DFT results

Within r2SCAN+rVV10, TaVSbTe6 in P1 (remark: the magnetic order is undecided) is found to have a net moment of 0.11 μB/atom. Mn₂Zn₃Sb₄ in P-4m2, #115 was studied in r2SCAN+rVV10, where its net moment equals 0.00 μB/atom. Na2BaIn4Bi2Sb2 in R-3m was studied in r2SCAN+rVV10, where its net moment equals 0.00 μB/atom. Within r²SCAN, Ti5FePd14 in P4/m is found to have a net moment of 0.06 μB/atom. LiY in P-3m1 was studied in r²SCAN, where its net moment equals 0.00 μB/atom. MnN₂ in Fd-3m, #227 was studied in r²SCAN, where its net moment equals 0.00 μB/atom. Within r²SCAN, Ca₂PdSnO₆ in P2₁/m, #11 is found to have a net moment of 0.00 μB/atom. RhSCl in P6₃mc, #186 was studied in r²SCAN, where its net moment equals 0.00 μB/atom. MgCN₂ (magnesium cyanamide) in P6₃/mmc, #194 was studied in r2SCAN+rVV10, where its net moment equals 0.00 μB/atom. SrSc₂O₂ in I4/mmm, #139 was studied in r²SCAN, where its net moment equals 0.04 μB/atom. SiAs₂S₅ in P2/c, #13 was studied in r2SCAN+rVV10, where its net moment equals 0.00 μB/atom. Within r²SCAN, Nb₃Mn₂₀C₆ in Fm-3m, #225 is found to have a net moment of 0.00 μB/atom. delafossite copper aluminum oxide in R-3m, #166 was studied in r2SCAN+rVV10, where its net moment equals 0.00 μB/atom. Within r2SCAN+U, Cu₃FeGaRh₃O₉ in P3m1, #156 (remark: the magnetic order is undecided) is found to have a net moment of 0.00 μB/atom. Mn₃AlAs₃ in C222₁, #20 was studied in r²SCAN, where its net moment equals 0.14 μB/atom. CuHgF₇ in C2/c, #15 was studied in r²SCAN, where its net moment equals 0.00 μB/atom. Within r²SCAN, CaCuO2 in P4/mmm is found to have a net moment of 0.00 μB/atom. DyNiPtO₄ in P4/mmm, #123 was studied in r2SCAN+U (remark: 4f moments left out), where its net moment equals 0.05 μB/atom. Rb₃MgInSn₃ in P2₁2₁2₁, #19 was studied in HSEsol, where its net moment equals 0.00 μB/atom. MnSi2B2O8 in P321 was studied in r2SCAN+U (remark: the magnetic order is undecided), where its net moment equals 0.00 μB/atom. Within r²SCAN, Sr5GeP2 in P63/mmc is found to have a net moment of 0.00 μB/atom. Ta₂NbCoP₂S₂ in R3m, #160 was studied in GGA-PBEsol, where its net moment equals 0.00 μB/atom. Within r²SCAN, SrRhAl in I4/mmm, #139 is found to have a net moment of 0.00 μB/atom. CoSbF₆ in P-1, #2 was studied in r2SCAN+U+rVV10 (remark: the magnetic order is undecided), where its net moment equals 0.19 μB/atom.